DFT results

crystal	symmetry	system	theory	remark	defect formation enthalpy ΔH_f [eV]
Ga7PAs2Sb4	Imm2	neutral Ga vacancy (site 6 of 7), 28-atom cell, from the pure elements	r²SCAN	doubtful	3.51
Y2Pd3CuGa4	P-4m2	neutral Y-on-Pd antisite (4-fold site), 30-atom cell, from the pure elements	PET-MAD-S 1.6 (machine-learned potential)	doubtful: it relaxed to a cell whose proportions differ from the given one's by over 8%	2.07
Ir3MgSb4Sr2	#115	neutral Sb vacancy (site 1 of 3), 30-site supercell, all Δμ = 0 relative to the elemental phases	rev-vdW-DF2	doubtful: it includes the strain energy of another functional's geometry	1.89
CaZrIr2	P4/mmm	neutral Zr-on-Ir antisite, 32-atom cell, from the pure elements	r²SCAN	-	2.69
AsIn7Sb6	#119	neutral In vacancy (site 2 of 4), 28-site supercell, all Δμ = 0 relative to the elemental phases	GGA-PBEsol	-	2.28
S4Se4TaW3	#25	neutral Se vacancy (next to 3 W), 24-site supercell, all Δμ = 0 relative to the elemental phases	rev-vdW-DF2	-	3.24
Pt5Se8Te2	#164	neutral Pt self-interstitial, 45-site supercell, all Δμ = 0 relative to the elemental phases	HSE06+D3(BJ)	doubtful: it includes the strain energy of another functional's geometry	0.98
Zr4Sb2AsP	P-3m1	neutral Zr vacancy (3-fold site), 32-atom cell, from the pure elements	OFR2	doubtful: it includes the strain energy of another functional's geometry	3.70
Y3RuAl3Sn2	P31m	neutral Sn vacancy, 27-atom cell, from the pure elements	PET-OMAD-S (machine-learned potential)	-	2.23
cubic BaO3Sn	-	neutral Ba self-interstitial, 40-site supercell, all Δμ = 0 relative to the elemental phases	AM05	doubtful: it includes the strain energy of another functional's geometry	8.60
Si4C3Ge	Pmn21	neutral Ge vacancy, 32-atom cell, from the pure elements	GGA-PBEsol	-	0.35
LaRu2Zn2C	P4/mmm	neutral C vacancy, 24-atom cell, from the pure elements	r²SCAN	-	1.81
Ir6NbW	#187	neutral Ir vacancy (site 2 of 2), 24-site supercell, all Δμ = 0 relative to the elemental phases	SG4	doubtful: it includes the strain energy of another functional's geometry	3.21
PdPt3Te8	#12	neutral Te vacancy (site 2 of 3), 36-site supercell, all Δμ = 0 relative to the elemental phases	PET-OMAD-S (machine-learned potential)	doubtful: it relaxed to a cell whose proportions differ from the given one's by over 8%	1.94
GeHfPt	#62	neutral Pt self-interstitial, 24-site supercell, all Δμ = 0 relative to the elemental phases	GGA-PBEsol	-	4.52
Al5Ir	#140	neutral Kr interstitial, iridium-rich, 24 atoms/cell	r2SCAN-L	doubtful: it includes the strain energy of another functional's geometry	6.25
Al3NbNi2	#123	neutral Al vacancy (4-fold site), 24-site supercell, all Δμ = 0 relative to the elemental phases	r²SCAN	-	3.01
Ni2ScSi	#194	neutral Ni antisite on the Si site, 32-site supercell, all Δμ = 0 relative to the elemental phases	r2SCAN+rVV10	-	2.45
Al6As3PSb2	#156	neutral Al vacancy (site 6 of 6), 48-site supercell, all Δμ = 0 relative to the elemental phases	LDA	doubtful: it includes the strain energy of another functional's geometry	2.14
CN4Zr5	#71	neutral B interstitial, 30-site supercell, all Δμ = 0 relative to the elemental phases	HSE	doubtful: it includes the strain energy of another functional's geometry	4.01
In2OY6	#225	neutral In vacancy, 36-site supercell, all Δμ = 0 relative to the elemental phases	r²SCAN	doubtful	4.04
N8TaY3Zr3	#166	neutral Y self-interstitial, 60-site supercell, all Δμ = 0 relative to the elemental phases	HSE	doubtful: it includes the strain energy of another functional's geometry	-3.25
Ge2NbSi2W	#99	neutral Ge vacancy (next to 4 Ge, 1 Nb, 1 Si and 4 W), 24-site supercell, all Δμ = 0 relative to the elemental phases	MS-B86bl	doubtful: it includes the strain energy of another functional's geometry	2.62
BSe	-	neutral B antisite on the Se site in a sheet, boron-rich, 36 atoms/cell	r²SCAN	-	2.52